α-quartz SiO2, Hf_Si-Ge_Si pair, charge -1, spin 1/2, about C1 symmetry, nucleus: O with 1 Si at 1.61 Å, 1 Ge at 1.96 Å and 1 Hf at 2.55 Å, 1.96 Å from the atom with the most spin / HSE06 (remark: a lower, rearranged state exists) / ¹⁷O Fermi contact term -132 MHz / ¹⁷O dipolar hyperfine coupling T (A∥ = a_iso + 2T) -24.1 MHz / e²qQ/h for ¹⁷O 3.98 MHz / EFG asymmetry parameter η 0.78 / site spin magnetisation (Voronoi-cell integration) 0.155 electrons / s-projected spin magnetization within the atom's PAW sphere 0.015 electrons
dissociation of adsorbed N2O into NO* and N* on Rh(111) bearing 1.3 hexafluoroacetylacetonate per nm², 1.57 nm² cell, hfac: hexafluoroacetylacetonate / rev-vdW-DF2 (remark: not checked against measurements) / energy change of the surface reaction, each species adsorbed on its own -1.94 eV
bare Ir(111), C atom (bonded to H and 2 C, and to Ir of the surface; C-C 1.48 to 1.51 Å, C-surface Ir 2.10 Å; one of 3 alike) of intact adsorbed RuCp2, coverage 0.98 per nm² / r2SCAN+rVV10 (remark: partly dissociated, with a bond stretched by over 18%; at best metastable, as a reacted form is lower) / C–H bond length 1.09 angstrom / z coordinate relative to the highest non-hydrogen atom of the slab without adsorbate 2.1 angstrom
cleavage of the Si–N bond in the silicon nitride model cluster Si(NH2)(OH)2-NHSiH3 by aqueous HF2⁻ in the presence of NH4⁺, associative route in 1 M pre-associated etchant with 3 extra explicit solvent waters / ωB97M-V/C-PCM//B3LYP-D4 (remark: this method missed its lab check) / G_rel of the 3rd intermediate (adduct, T = 25 °C, zero at isolated reactants) 16.0 kJ/mol / fourth transition-state free energy with respect to infinitely separated reactants (silicon–nitrogen bond cleavage, 25 °C) 19.2 kJ/mol / Gibbs free energy of the product complex relative to the separated reactants at 25 °C -54.9 kJ/mol
polar orthorhombic (Pca21) HfO2 with Y on 3.12% of the cation sites and H on 1.56% of the anion sites, stress-free, one quasi-random Hf31YO63H cell / r2SCAN+rVV10 / ECN of Y 6.9 / mean bond length around Y 2.247 angstrom / ECN of Hf 6.8 / mean bond length around Hf 2.131 angstrom / ECN of O 3.4 / mean bond length around O 2.132 angstrom
bare CoSi2(111), ending in a Si-Co-Si trilayer, Cl atom (bonded to Mo, and to Si and Co of the surface) of intact adsorbed MoOCl4, coverage 0.91 per nm² / r2SCAN ΔSCF on r2SCAN+rVV10 geometries (remark: its lab check passed, but had no case like this; partly dissociated, with a bond stretched by over 18%; at best metastable, as a reacted form is lower) / Cl 2p3/2 binding energy (referenced to the Fermi level, calibrated to one measured line) 198.56 eV
monoclinic HfO2 [P21/c], Ti_Hf-Mg_Hf pair, charge -1, spin 1/2, about C1 symmetry, nucleus: O with 3 Hf at 2.03 to 2.16 Å, 2.9 Å from the atom with the most spin / r2SCAN on HSE06 geometries (remark: this charge is never the stable one; in a test radical the isotropic part was over 25% off the all-electron value) / ¹⁷O Fermi contact term -5.72 MHz / ¹⁷O dipolar hyperfine coupling T (A∥ = a_iso + 2T) -5.88 MHz
clean α-Al2O3(0001), surface Al atom (bonded to 3 O, and to Br of the adsorbate; 0.2 Å above the adsorbate-free surface's top heavy atom) beside intact adsorbed Br2, adsorption density 0.73 nm⁻² / PBEsol ΔSCF on r2SCAN+rVV10 geometries (remark: its lab check passed, but had no case like this; its calibration, in a metal, may not carry over) / Al 2p3/2 core-level binding energy (CLBE, from the surface's pre-adsorption vacuum level, aligned to one measured peak) 78.70 eV
H3PO4 attack on a TaO(OH)2-OTaO(OH)2 cluster representing Ta2O5 with Ta–O bond rupture in aqueous medium, no further explicit waters, etchant at 1 mol/L, a path on which the metal first binds the new group / ωB97M-V/C-PCM//B3LYP-D4 (remark: this method missed its lab check; includes the metal's uptake of water; the metal may hold too few waters; forms with a further bridge, which can be much lower, were left out) / Gibbs free energy of the product complex relative to the separated reactants at 25 °C -3.4 kJ/mol
Ga2O3 (amorphous), O atom (bonded to 3 Ga; 3.33 Å from the defect) at an O vacancy holding one H (charge -1; as H on metal; the missing O was bonded to 3 Ga; nearest metals Ga at 2.0 Å, Ga at 2.0 Å, Ga at 2.6 Å, Ga at 2.7 Å and Ga at 3.0 Å) / r2SCAN (remark: not checked against measurements; a learned potential made the glass; metals trap two of the electrons; without the cell's charged background, about 0.2 eV higher per unit of positive charge; with the core hole its sign may differ) / initial-state oxygen 1s core-electron binding energy minus its mean value in the film without defects -0.38 eV / change in the atom's initial-state O 1s binding energy on introducing the defect -0.01 eV
(2×1)-reconstructed Si(100) carrying one Cl on every dimer atom, etch step (*O)2(*SiCl)SiCl + Cl(g) → (*O)2SiCl2 + *SiCl• (Cl• breaking the Si-Si dimer bond; O inserted in two of its back bonds), 1.18 nm^2 surface supercell / HSE06-D3(BJ)//r2SCAN+rVV10 with a ωB97M-V cluster correction (remark: not checked against measurements; without the halogen atom's spin-orbit coupling) / initial-state adsorption energy E_ads (negative values indicate binding) -0.19 eV
hydroxylated monoclinic ZrO2(-111), with 4.5 bridging OH per nm², band of the Hf-Cl stretch of Cl bonded to Hf (mixed with the Hf-O stretch of O bonded to Hf and three Zr; one mode per cell) at the reacting site after the step O-H* + O-HfCl3* → (O)2HfCl2* + HCl (earlier: HfCl4 binds at O-H and loses Cl as HCl), 1.3 nm² cell / rev-vdW-DF2 (remark: such values missed their lab check in r2SCAN+rVV10; the product may have lower forms; less sure, as it couples to atoms that were held) / harmonic frequency 340 cm⁻¹
short-circuited capacitor of wurtzite Al0.67Sc0.33N (0001) between a Pt(111) bottom electrode and a Pd(111) top electrode, 8 cation planes thick, ordered alloy with zigzag chains of the rarer cation, fcc Pt and fcc Pd strained to fit the film, abrupt single-domain model, polarized toward the top interface / RPBE on r2SCAN+rVV10 geometries (remark: the same calculation in HSE06 missed its lab check) / electron Schottky barrier height with polarization pointing away from the interface 1.60 eV / Schottky barrier for electrons Φ_Bn (P toward the contact) 1.60 eV / hole injection barrier at the electrode from which the polarization points away 1.32 eV / hole injection barrier at the electrode to which the polarization points 1.33 eV
hexagonal NbB2 [P6/mmm], point defect Ta_Nb / RPBE on r2SCAN geometries (remark: not checked against measurements) / Ta impurity formation energy, referenced to bulk Ta and bulk Nb 0.21 eV
4H-SiC, point defect Rh_Si, 4H phase, S = 1/2 center at the Si h site, net charge 0 e, local symmetry close to Cs / r2SCAN on HSE06 geometries / net spin magnetization summed over all C sites 0.44 electrons / net spin magnetization summed over all Rh sites 0.40 electrons / net spin magnetization summed over all Si sites 0.16 electrons
wurtzite GaN, point defect Ir_Ga, charge +1, spin 1/2, about Cs symmetry, nucleus: N with 3 Ga at 1.94 to 1.99 Å and 1 Ir at 1.99 Å, 1.99 Å from the atom with the most spin, mean of 2 alike / r2SCAN on HSE06 geometries / ¹⁴N nuclear quadrupole coupling constant 1.11 MHz / site spin magnetisation (Voronoi-cell integration) 0.119 electrons